Simulation summary

the gas-phase dissociation AuF2 → AuF + F; ωB97M-V//ωB97X-D3(BJ) (remark: not checked against measurements; includes a large, rough spin-orbit shift); bond dissociation energy at 0 K: 2.98 eV
unimolecular decomposition of ZrH2(g) to ZrH(g) and H(g); CCSD(T)//ωB97X-D3(BJ) (remark: not checked against measurements; a ground state's spin is unsure); bond dissociation energy at 0 K: 3.07 eV
unimolecular decomposition of SiH(OSiH3)(g) to Si(OSiH3)(g) and H(g); B2GP-PLYP-D3(BJ)//ωB97X-D3(BJ) (remark: not checked against measurements); bond dissociation energy at 0 K: 3.04 eV
reaction WCl5(AsH3)(g) → WCl5(g) + AsH3(g); r²SCAN-D4//ωB97X-D3(BJ) (remark: not checked against measurements); bond dissociation energy at 0 K: 0.45 eV
gas-phase dissociation Mo(C2Me2)(CO)4 → Mo(CO)4 + MeC≡CMe, C2Me2: 2-butyne; PBE0-D3(BJ)//ωB97X-D3(BJ) (remark: not checked against measurements); bond dissociation energy at 0 K: 1.81 eV
the gas-phase dissociation PH(OH) → P(OH) + H; CCSD(T)//ωB97X-D3(BJ) (remark: not checked against measurements); bond dissociation energy at 0 K: 3.09 eV
the gas-phase dissociation CoCp(C2H4)2 → Co(C2H4)2 + Cp; PBE0-D3(BJ)//ωB97X-D3(BJ) (remark: not checked against measurements; the double hybrid and the other functionals disagree); bond dissociation energy at 0 K: 2.65 eV
removal of one hydrogen atom from a free CH2FCH=CH2 molecule to leave CH2FCCH2, parent molecule: 3-fluoropropene; CCSD(T)//ωB97X-D3(BJ) (remark: not checked against measurements); bond dissociation energy at 0 K: 4.65 eV
the gas-phase dissociation MoCp(OMe) → Mo(OMe) + Cp; r²SCAN-D4//ωB97X-D3(BJ) (remark: not checked against measurements); bond dissociation energy at 0 K: 3.87 eV
gas-phase dissociation GePhCl3 → GePhCl2 + Cl; ωB97M-V//ωB97X-D3(BJ) (remark: not checked against measurements); bond dissociation energy at 0 K: 3.97 eV
reaction SiCl2(NCO)(g) → SiCl2(g) + NCO(g); CCSD(T)//ωB97X-D3(BJ) (remark: not checked against measurements); bond dissociation energy at 0 K: 3.13 eV
gas-phase dissociation Ga(iPr) → Ga + iPr; PBE0-D3(BJ)//ωB97X-D3(BJ) (remark: not checked against measurements); bond dissociation energy at 0 K: 2.13 eV
unimolecular decomposition of HfI3(g) to HfI2(g) and I(g); PBE0-D3(BJ)//ωB97X-D3(BJ) (remark: not checked against measurements; includes a large, rough spin-orbit shift); bond dissociation energy at 0 K: 3.78 eV
unimolecular decomposition of CuBr2(g) to CuBr(g) and Br(g); CCSD(T)//ωB97X-D3(BJ) (remark: not checked against measurements); bond dissociation energy at 0 K: 1.98 eV
gas-phase dissociation ZrCl3(NHtBu) → ZrCl3 + NHtBu; PBE0-D3(BJ)//ωB97X-D3(BJ) (remark: not checked against measurements); bond dissociation energy at 0 K: 4.08 eV
the gas-phase dissociation Hf(OEt)4 → Hf(OEt)3 + OEt; PBE0-D3(BJ)//ωB97X-D3(BJ) (remark: not checked against measurements; a structure keeps a stray imaginary mode); bond dissociation energy at 0 K: 4.85 eV
gas-phase dissociation SiH(NEt2) → Si(NEt2) + H; CCSD(T)//ωB97X-D3(BJ) (remark: not checked against measurements); bond dissociation energy at 0 K: 3.23 eV
gas-phase dissociation AlCl3(SMe2) → AlCl3 + Me2S; PBE0-D3(BJ)//ωB97X-D3(BJ) (remark: not checked against measurements); bond dissociation energy at 0 K: 1.34 eV
gas-phase dissociation InMe2(acac) → InMe(acac) + CH3, acac: acetylacetonato; B2GP-PLYP-D3(BJ)//ωB97X-D3(BJ) (remark: not checked against measurements); bond dissociation energy at 0 K: 2.76 eV
unimolecular decomposition of ReO3Br(g) to ReO3(g) and Br(g); PBE0-D3(BJ)//ωB97X-D3(BJ) (remark: not checked against measurements); bond dissociation energy at 0 K: 3.65 eV
gas-phase dissociation Ni(MeCp)F → NiF + MeCp; r²SCAN-D4//ωB97X-D3(BJ) (remark: not checked against measurements; an electronic state is unsure); bond dissociation energy at 0 K: 3.84 eV
the gas-phase dissociation CdCl → Cd + Cl; CCSD(T)//ωB97X-D3(BJ) (remark: not checked against measurements); bond dissociation energy at 0 K: 1.80 eV
gas-phase dissociation Te(SiMe3)F → Te(SiMe3) + F; PBE0-D3(BJ)//ωB97X-D3(BJ) (remark: not checked against measurements); bond dissociation energy at 0 K: 3.32 eV
gas-phase diatomic AsCl dissociating to As + Cl; B2GP-PLYP-D3(BJ)//ωB97X-D3(BJ) (remark: not checked against measurements); bond dissociation energy at 0 K: 3.08 eV